Calculated properties

According to BLYP, Cd1 Na1 Rb1 Te2 in P2/c, no. 13 has a calculated bandgap energy of 1.54 eV. According to PBEsol, Ag3 Ga2 La1 O6 in C2/m, no. 12 (+2% strain along [100], no Poisson relaxation) has a calculated bandgap energy of 1.00 eV. At the MN12-SX level, 2H-copper aluminum oxide in P6<sub>3</sub>/mmc, no. 194 shows a calculated bandgap energy of 3.68 eV. At the r²SCAN level, Cu12 Fe1 In3 in P4/mmm, no. 123 shows a calculated bandgap energy of 0.00 eV. In the lab, unstrained GeS2 (amorphous) shows an optical gap of 3.07 eV (298 K, Tauc gap). At the PBEsol level, germanium disulfide in I-42d, no. 122 (under biaxial strain of +2% in the (100) plane) shows a calculated bandgap energy of 2.37 eV. Experimentally, unstrained In1 Pt3 (Cu3Au type, Pm-3m) has a band gap of 0 eV (a metal, no gap). At the r2SCAN+D3(BJ)-ATM+SOC level, In1 Pt3 in I4/mmm, no. 139 (+1.6% uniaxial deformation along [110]) shows a calculated bandgap energy of 0.00 eV. According to HSE06, K2MgZrSe3S in C2/m (C2/m order with 50% unlike pairs) has a calculated bandgap energy of 1.72 eV. At the HSE06 level, Ag1 Cu3 Si2 Te8 Zn2 in C2, no. 5 shows a calculated bandgap energy of 1.02 eV.